Al2GaP2As (P3m1), [11-20] axis strained uniaxially by +2% / DFT-PBEsol / theoretical band gap 1.13 eV
elemental nitrogen (Immm), under an applied pressure of 6 GPa / vdW-DF3-opt1 / volume per atom 13.0 Å³ per atom
Ni5Pd (P-6m2) / DFT (LDA) / formation energy per atom 0.10 eV atom⁻¹
La2RuAlO6 (R-3) / DFT-PBEsol / incompressibility 200 GPa